Y5RhPd4 (P4/mmm), (110) surface, 4.9 Å film by PBEsol => specific surface energy 1.09 J/m²
Zr4PtCu (I422), (100) surface, 6.6 Å film by PBEsol => specific surface energy 1.96 J/m²
orthorhombic Ni₂Cu₅Al (Pbam), neutral Cu-site vacancy (V_Cu) (site 3 of 3), 32 atoms per supercell by r2SCAN => N(E) within ~0.4 eV of EF 0.335 states/eV per atom
KAg3ZrSe4 (P-43m) by PBEsol => compression modulus 35 GPa
RuIrNi2Al4 (R-3m) by r2SCAN+rVV10 => N(E) within ~0.2 eV of EF 0.520 states/eV per atom
tetragonal Sr₄SbTe₂Cl (I4/mmm), (1 0 0)-oriented surface, slab thickness = 9.8 Å by HSE06 => specific surface energy 0.31 J/m²
tetragonal Co₃NiPt₄ (I4/mmm) by PBEsol => magnetic moment per atom 0.98 μB per atom
Ti2ZnGe3 (Amm2), (010) surface, 3.7 Å film by SG4 => workfunction 4.27 eV
orthorhombic Hf₂ZrIn₃ (Cmmm), (0 1 0)-oriented surface, slab thickness = 6.6 Å by MACE-MPA-0 (machine-learned potential) => specific surface energy 1.32 J/m²
Pd4Ni, (001) film, about 9 Å thick ({100} on the underlying cubic axes) by r2SCAN => workfunction 5.09 eV
Mg15Co (P-6m2), Li substituting for Mg (site 5 of 5), 1 in 45 by r2SCAN (remark: doubtful: the cells may be in different spin or electronic states, so their differences needn't come from the stated change) => ΔE_sub -0.53 eV
Al2SiO5 (Pnnm), As substituting for Si, 1 in 4 by PBEsol+U => M_tot per cell 1 μ_B, largest local magnetic moment (spin contribution) 0.229 μ_B
monoclinic GaAl₂Sb₃ (P2), neutral Ga-site vacancy (V_Ga), pure-element reservoirs, 24-atom supercell by PET-OMat-S (machine-learned potential) => E_form 2.32 eV
1T-PtSe₂ (P3̄m1), neutral Pt interstitial (Ptᵢ), 27 atoms per supercell by HSE06+D3(BJ) => N(E) within ~0.4 eV of EF 0.225 states/eV per atom
orthorhombic PtSnS (Pca2₁), (1 0 0)-oriented surface, slab thickness = 6.1 Å by HSE06 => specific surface energy 0.58 J/m²
monoclinic Ru₂Co₃ (C2/m), (1 0 0)-oriented surface, slab thickness = 7.2 Å by mBEEF => workfunction 4.71 eV